Calculated properties

Crystal	Symmetry	System	Functional	Remark	Result
InGaNAs	Pm	-	WC	-	average DOS within approximately ±0.2 eV of the Fermi level 0.163 states/eV per atom
rhombohedral GeLu2Rh3	No. 166	-	DFT (PBEsol)	-	average DOS within approximately ±0.2 eV of the Fermi level 0.567 states/eV per atom; G_VRH 65.92 GPa; Young's modulus E in the Hill approximation 174.3 GPa; c11 274.6 GPa; c12 85.05 GPa; c13 114.2 GPa
monoclinic AlAu2	No. 11	-	N12	-	average DOS within approximately ±0.2 eV of the Fermi level 0.217 states/eV per atom
tetragonal SeSi2TeZr2	No. 99	-	LDA+SOC	-	average DOS within approximately ±0.2 eV of the Fermi level 0.092 states/eV per atom
MnAu5	P-62m	-	MS2	-	average DOS within approximately ±0.2 eV of the Fermi level 0.360 states/eV per atom; DOS spin polarization near E_F -20.47 %; maximum atom-resolved spin moment 4.196 Bohr magnetons
orthorhombic NiRu3	No. 25	-	HISS	-	average DOS within approximately ±0.2 eV of the Fermi level 0.729 states/eV per atom; Fermi-surface average of v_F 4.761 10⁵ m/s
hexagonal InPd2Zr	No. 194	-	GAM	-	average DOS within approximately ±0.2 eV of the Fermi level 0.748 states/eV per atom
TiAg2	P6/mmm	-	optB86b-vdW+SOC	-	average DOS within approximately ±0.2 eV of the Fermi level 0.881 states/eV per atom
tetragonal Co3Ga4Ti	No. 123	on the lattice of MnCo3Ga4	HSE06 hybrid DFT	doubtful: a control may not isolate what it is meant to, or may not be quite as described	average DOS within approximately ±0.2 eV of the Fermi level 0.315 states/eV per atom
hexagonal OZr	-	-	r2SCAN+rVV10	-	average DOS within approximately ±0.2 eV of the Fermi level 0.029 states/eV per atom
trigonal SSeTe2Ti2	No. 156	-	OFR2	-	average DOS within approximately ±0.2 eV of the Fermi level 0.417 states/eV per atom
C49 TiSi2	Cmcm	-	r2SCAN meta-GGA	-	average DOS within approximately ±0.2 eV of the Fermi level 0.246 states/eV per atom
Ag5Li	Pmmm	on the lattice of Ag5Cu	r2SCAN+SOC	-	average DOS within approximately ±0.2 eV of the Fermi level 0.252 states/eV per atom
hexagonal InPd5	No. 189	on the lattice of Ag5In	r2SCAN meta-GGA	-	average DOS within approximately ±0.2 eV of the Fermi level 0.839 states/eV per atom; Drude plasma energy ħω_p averaged over directions 4.252 eV; bare in-plane plasma frequency ω_p,ab 4.452 eV; c-axis Drude plasma frequency 3.821 eV; orientation-averaged ρλ product 12.56 10⁻¹⁶ Ω m²; basal-plane ρλ 11.16 10⁻¹⁶ Ω m²
orthorhombic C2CuLa	No. 38	-	HSE06 hybrid DFT	-	average DOS within approximately ±0.2 eV of the Fermi level 0.188 states/eV per atom; Fermi-surface average of v_F 5.564 10⁵ m/s
tetragonal CuNi2Si	No. 139	-	LDA (VWN)	-	average DOS within approximately ±0.2 eV of the Fermi level 0.530 states/eV per atom; Fermi-surface average of v_F 5.100 10⁵ m/s
tetragonal Ag2CuSiTe4	No. 121	+1% uniaxial strain along [001]	DFT (PBEsol)	-	average DOS within approximately ±0.2 eV of the Fermi level 0.456 states/eV per atom; strain-induced change in total energy 0.210 meV/atom; σ (uniaxial, tension positive) 0.331 GPa
tetragonal BiMoSb	No. 139	+1% biaxial strain in the (001) plane	rVV10	-	average DOS within approximately ±0.2 eV of the Fermi level 0.586 states/eV per atom; strain-induced change in total energy 1.593 meV/atom; mean biaxial stress (tension positive) 0.940 GPa
orthorhombic Mo2N4NbZr	No. 25	-	SCAN	-	average DOS within approximately ±0.2 eV of the Fermi level 0.262 states/eV per atom
rhombohedral Ga5N4P	No. 160	-	DFT (PBEsol)	-	average DOS within approximately ±0.2 eV of the Fermi level 0.058 states/eV per atom
trigonal Sc2Te	No. 164	-	MS-PBEl	-	average DOS within approximately ±0.2 eV of the Fermi level 1.504 states/eV per atom; Fermi-surface average of v_F 1.946 10⁵ m/s
rhombohedral BaIr	No. 166	-	vdW-DF	-	average DOS within approximately ±0.2 eV of the Fermi level 1.450 states/eV per atom; Fermi-surface average of v_F 2.560 10⁵ m/s; maximum atom-resolved spin moment 0.000 Bohr magnetons
tetragonal CoTa2	No. 140	-	HSE06 hybrid DFT	doubtful: the average over energy may be far from the value at the Fermi level itself, and can even change the other way	average DOS within approximately ±0.2 eV of the Fermi level 0.653 states/eV per atom
Zr4Ge2CN	P-3m1	-	OFR2	-	average DOS within approximately ±0.2 eV of the Fermi level 0.384 states/eV per atom